Computed values

In the lab, SrBi2Ta2O9 (orthorhombic layered perovskite, Cmc21) shows a density of 8.785 g/cm³ (theoretical density from lattice constants).
Task: estimate the r2SCAN meta-GGA result for SrBi2Ta2O9 (Aea2, #41).
Answer: theoretical density 8.61 g/cc

Q: What does r2SCAN meta-GGA give for Bi2InS4 (Pbam)?
A: The V_zz at the Bi nucleus is -25.9 ×10²¹ V/m², the asymmetry parameter η of the Bi EFG tensor is 0.81, the Bi NQCC (absolute value) is 264 MHz, the max. NQR freq. (Bi) is 41.5 MHz, the V_zz at the In nucleus is 1.42 ×10²¹ V/m² and the asymmetry parameter η of the In EFG tensor is 0.07.